With r2SCAN, we obtain for an O atom (bonded to 1 In, 1 Ga and 1 Zn; 3.13 Å from the defect) at interstitial H (charge -1; as H on metal; nearest metals Zn at 1.7 Å, In at 2.0 Å, In at 2.8 Å, Zn at 3.1 Å and Ga at 3.4 Å) in amorphous oxide with a metal composition of In:Ga:Zn = 1:1:2 (remark: such values missed their lab check; a learned potential made the glass; usually not the lowest form at this charge) an oxygen-17 quadrupolar coupling C_Q of 5.27 MHz and a η (EFG) of 0.76.
Calculations on the surface reaction CF3C(O)CHC(CF)O* → CF2C(O)CHC(CF)O* + F* over η2-CuAl(001) (Al/Cu termination, b < c < a setting) with rev-vdW-DF2 (remark: not checked against measurements) yield a surface reaction energy ΔE, each adsorbate in its own cell of -1.53 eV.
Calculations on the reaction Ge-Se + HCl → Ge-Cl + H-Se of one molecule with one Ge-Se bond in amorphous GeSe (at one 2.4 Å bond picked as typical, with the attacked Ge bonded to 4 Se, and the leaving Se to 2 Ge at an angle of 98° to the bond) with r2SCAN on r2SCAN+rVV10 geometries (remark: barely checked against measurements; a learned potential made the glass; probably about 0.2 eV too low, to judge by coupled cluster on molecules; the highest of 2 saddles; a higher saddle may lie on the way) yield an energy of the transition state with respect to the separated reactants (free molecule and glass) of 1.20 eV and an activation energy relative to the molecule's lowest-energy state next to the bond of 0.79 eV.
Calculations on the reaction of SiH(CH3)(NH2)2 with NH3 to form SiH(NH2)3 and CH4 in the gas phase with PBE0-D3(BJ)//ωB97X-D3(BJ) yield a ΔH_rxn at 298 K of -65.9 kJ mol⁻¹.
Calculations on the (V_{O} + V_{O}) complex in zircon-type ZrSiO4 (charge -3, spin 1/2, about C1 symmetry, nucleus: Si with 4 O at 1.59 to 1.64 Å, 3.21 Å from the atom with the most spin) with PBEsol on HSE06 geometries yield a local spin population from Voronoi analysis of 0.006 electrons.
Calculations on a Zn atom (bonded to 5 O; 3.98 Å from the defect) at an O vacancy (charge +2; the missing O was bonded to 2 In and 2 Zn; nearest metals In at 2.1 Å, Zn at 2.2 Å, In at 2.6 Å, Zn at 2.8 Å and In at 3.4 Å) in amorphous oxide with a metal composition of In:Ga:Zn = 5:1:3 with r2SCAN (remark: not checked against measurements; a learned potential made the glass; without the cell's charged background, about 0.2 eV higher per unit of positive charge; with the core hole its sign may differ) yield an initial-state Zn 1s core-level binding energy shift relative to the Zn average in the defect-free film of -0.07 eV and a Zn 1s binding energy shift without final-state effects, relative to the same atom in the absence of the defect of 0.08 eV.
Calculations on the surface reaction Si(CH3)2* → SiCH3* + CH3* on θ-phase CuAl2(101) (Al/Cu termination) with harmonic transition-state theory on optB88-vdW//rev-vdW-DF2 (remark: the same calculation in rev-vdW-DF2 missed its lab check on barriers) yield a decadic logarithm of the forward rate coefficient in s⁻¹ at 200 °C of 0.8, a decadic logarithm of the forward rate coefficient in s⁻¹ at 300 °C of 2.7, a decadic logarithm of the forward rate coefficient in s⁻¹ at 400 °C of 4.1 and a lg(k_rev/s⁻¹) at 300 °C, site-normalised, unit coverages of 4.1.
Calculations on heavily doped InSb (F-43m) with 1.56% substitution of Sb by S ([S] = 2.3×10²⁰ cm⁻³) (periodic array of neutral dopants, at the undoped r2SCAN+rVV10 lattice, no spin-orbit coupling) with r2SCAN (remark: the same calculation in HSE06 missed its lab check) yield a Burstein–Moss shift of the undoped host at the same electron concentration in the rigid-band approximation of 0.889 eV, an optical effective mass of the undoped host in the rigid-band approximation at the same electron concentration of 0.161 mₑ and an unscreened plasma frequency ħω_p (rigid-band model of the undoped host, same electron density) of 1.39 eV.
Calculations on polar orthorhombic (Pca21) HfO2 with Sn on 6.25% of the cation sites ((001) film at -2% biaxial strain, one quasi-random Hf30Sn2O64 cell, uniform polarization reversal with oxygen crossing the cation planes, through Pbcm) with PBEsol (remark: not checked against measurements) yield a barrier height for polarization switching of 143.1 meV per formula unit, a ΔE between final and initial polarization states, E_final − E_initial, with dopants kept on their original sites of 0.2 meV per formula unit and a ½ΔP on switching, c-axis component of 67.8 μC cm⁻².
Calculations on a neutral Zn atom on In's site in bare InSb(110) surface (1.80 nm² cell) with rev-vdW-DF2//r2SCAN+rVV10 (remark: r2SCAN+rVV10 missed its lab check) yield a segregation energy from the sixth atomic layer to the top atomic layer, negative if favourable of 0.22 eV, a segregation energy, 6th atomic layer → 2nd atomic layer (negative = favourable) of 0.12 eV, an E_seg (layer 6 → layer 3), negative if favorable of 0.02 eV and a ΔE(6→4), negative when favorable of 0.00 eV.
Calculations on randomly placed Re atoms on Al sites in Al3Sc (space group Pm-3m) (2.9 per 100 lattice sites, or 4% of the Al sites, atoms at rest, averaged over directions) with r2SCAN + Kubo-Greenwood on PBEsol geometries yield a residual resistivity ρ0 of 70.7 μΩ-cm and a residual electrical resistivity normalized by defect concentration of 25 μΩ cm per % of sites.
Calculations on Rh on Si's site in 4H-SiC (space group P63mc) (4H polytype, charge 0, spin 1/2, on the hexagonal site of Si, about Cs symmetry, nucleus: C with 3 Si at 1.84 to 1.85 Å and 1 Rh at 2.06 Å, 2.06 Å from the atom with the most spin) with r2SCAN on HSE06 geometries yield a local spin population from Voronoi analysis of 0.190 electrons.
Calculations on a Si atom (bonded to 3 O at 1.63 to 1.67 Å and 1 Si at 2.48 Å; 1.3 Å from the defect's centre; 5.3 Å into the amorphous SiO2 from the other interface) at an O vacancy (charge 0; 5.1 Å into the amorphous SiO2 from the interface) in a stack of layer of SiO2 on top of Si3N4 with r2SCAN ΔSCF on HSE06 geometries (remark: atoms' shifts narrowly missed their lab check; one small model of the interface; the frozen core made Si's shifts 12% too large in test molecules) yield a Si 2p core-level shift relative to the same atom in the defect-free structure of -0.63 eV.
With PBE0-D3(BJ)/SMD//B3LYP-D4, we obtain for the aqueous cleavage of the Ge-Si bond of GeH2(SiH3)-SiH3 (a cluster model of SiGe) by water (6 further explicit waters, in pure water, direct path with no adduct) (remark: this method missed its lab check; no saddle was found, so a constrained structure stands in for it) a Gibbs energy of the first transition state relative to the separated reactants (Ge-O forms, Ge-Si breaks and 2 H transfers, 25 °C) of 186.6 kJ/mol.
With r2SCAN+rVV10, we obtain for one H2O molecule in amorphous GeO2 (at one cell's lowest site, centred 1.74 Å from the nearest atom of the undisturbed glass, closest contact H to O 1.75 Å, at rest) (remark: a learned potential made the glass) a sum of the net Bader charges of the molecule's atoms of 0.08 e, a maximum bond length in the molecule of 0.990 angstrom, a maximum displacement d_max of any glass atom of 0.89 angstrom and a glass-network distortion energy ΔE_dist of 1.08 eV.
With rev-vdW-DF2//r2SCAN+rVV10, we obtain for the etch reaction AgCl(s) + HBr(g) → AgBr(g) + HCl(g) of AgCl (bulk) (space group Fm-3m) (remark: only r2SCAN+rVV10 has a lab check's verdict) a net reaction energy per atom removed of 1.75 eV.